Calculated properties

* NiWO4 (P2/c), at 8 GPa: sX-LDA magnetic moment 0.33 μ_B/atom
* beta-diniobium carbide (No. 162), under an applied pressure of 3 GPa: r²SCAN relative volume variation -1.162 %
* Ga5NPAs3 (P1), Cm order with 37% unlike pairs: HSE06 E − E(Cm order, 42% unlike pairs) 4.208 meV atom⁻¹
* C₆H₄ClBi₃ (No. 2): optB86b-vdW (remark: doubtful: the gap is so narrow that the bands may be crossed or inverted) theoretical smallest direct gap 0.275 eV
* SrMoF6 (R-3m): r²SCAN ΔH_f -3.27 eV per atom
* GaAlNBi (No. 156): PET-MAD-S 1.6 (machine-learned potential) softest optical mode frequency at q = 0 (negative if unstable) 50.28 1/cm
* C₈H₄As₂ (No. 14): rVV10 electron effective mass 1.26 m₀
* Ba3SrMg4 (P4/mmm), -1.5% uniaxial strain along [001]: SevenNet-l3i5 (machine-learned potential) cell volume per atom 40.3 Å³ per atom
* CaSnF₆ (No. 225): HSE06 theoretical smallest direct gap 8.006 eV
* WSn₃S₃Se₅ (No. 6): r2SCAN+rVV10 theoretical band gap 0.00 eV
* La₂Ru₃CoGa₄ (No. 115): vdW-DF3-opt2 cell volume per atom 18.2 Å³ per atom
* Sc₂Cu₂In (No. 127): LDA theoretical band gap 0.00 eV
* TaMoSi3C5 (P3m1): PET-MAD-S 1.6 (machine-learned potential) ΔH_f -0.04 eV per atom
* Fe₆Co₂MnNi (No. 99): r²SCAN electronic DOS in a window of about ±0.2 eV centered on the Fermi energy 0.468 states/eV per atom, spin polarization P close to the Fermi level -42.15 %, maximum site-projected spin moment 3.112 μB
* Cd3Hg5S7Se (P3m1): SG4 ΔH_f -0.29 eV per atom
* BeCd₂Se₂Te (No. 156), constrained to the BeZn₂Se₂Te lattice: HSE06 theoretical smallest direct gap 2.387 eV, harmonic mean of the directional hole effective masses 0.305 m₀
* In2Ga3Al2N7 (R3m): HSE06 cell volume per atom 12.2 Å³ per atom
* Y₅Ti₃N₈ (No. 166), ε_[1-100] = +1.6%, uniaxial: r²SCAN electronic DOS in a window of about ±0.4 eV centered on the Fermi energy 0.284 states/eV per atom, total energy per atom referenced to zero strain 3.350 meV atom⁻¹, uniaxial stress (+ tensile, − compressive) 5.296 GPa
* CrAlF₆ (No. 123), spin spiral, turn angle 120°: GGA-PBEsol maximum site-projected spin moment 2.276 μB, total energy with respect to the solution started from parallel spins -43.89 meV per Cr atom
* NbSn (R-3m): r²SCAN density ρ 8.736 g/cm3, avg. NN distance r_NN 2.983 Å, lattice parameter along the a axis 3.128 Å, unit cell dimension c 14.24 Å, minimum distance from Sn to any other atom 2.983 Å
* zinc-blende BeS (F-43m), +1.5% biaxial strain in the (111) plane, other dimensions held: DD-RSH-CAM theoretical smallest direct gap 7.196 eV
* In₅Ga₃P₄As₄ (No. 8), +1.5% biaxial (010) strain at constant perpendicular cell length: HSE06 theoretical band gap 0.79 eV
* Mg₂Pd (No. 225): GGA-PBEsol electronic DOS in a window of about ±0.2 eV centered on the Fermi energy 0.323 states/eV per atom, average band velocity magnitude at E_F 10.10 10⁵ m/s, arithmetic mean of the Voigt and Reuss shear moduli 20.36 GPa, Hill-averaged Young's modulus 55.05 GPa, elastic stiffness coefficient c11 98.61 GPa, elastic stiffness coefficient c12 43.46 GPa
* RbPtO6I (P-31m): OFR2 electronic DOS in a window of about ±0.4 eV centered on the Fermi energy 0.471 states/eV per atom